When Sn₂ScKS₆ (space group C2/m) is calculated with r2SCAN+rVV10 (remark: the crystal is unstable), the energy given off on taking up O2 is 5.94 eV per molecule.
When OsAlMn₂O₆ (space group R3) is calculated with r2SCAN+U, the magnetic moment is 0.70 μB/atom.
We ran DD-r2SCANH with spin-orbit coupling on BaZnO₄ (space group I4̄2d) and found that its excess of the least direct gap over the band gap by DD-r2SCANH is 0.17 eV.
When Bi₂Ca (space group Cmcm) is calculated with r2SCAN+rVV10, the density is 8.30 g/cm³, the energy above competing phases is -15 meV/atom, the cohesive energy is 3.08 eV/atom and the states at Fermi level is 0.29 per eV per atom.